Compound; Symmetry; System; Method; Remark; Result
pentatitanium trisilicide (Ti₅Si₃); P6₃/mcm, hexagonal; bound F–vacancy pair, with the vacancy on the Si site,; DFT (r2SCAN); not checked against measurements; "log10 of the vacancy-to-host-atom ratio at which half of the fluorine is trapped at 100 °C -3.2; log10 of the vacancy-to-host-atom ratio at which half of the fluorine is trapped at 400 °C -2.3; log10 of the vacancy-to-host-atom ratio at which half of the fluorine is trapped at 800 °C -1.9"
(0001)-oriented α-Al₂O₃ with a hydroxylated surface (15.3 bridging OH sites/nm²); -; "band of the O-H stretch of hydrogen-bonded OH bonded to two Al (the lower in wavenumber of 2 such; one mode per cell) at the reacting site before the step O-SiMe3* + Al2Me6 → O-Al2Me5* + SiMe4 (earlier: SiMe3(NMe2) binds at O-H and loses NMe2 as HNMe2), 1.4 nm² per periodic cell"; rev-vdW-DF2; such values missed their lab check in r2SCAN+rVV10; wave number (harmonic) 3441 cm-1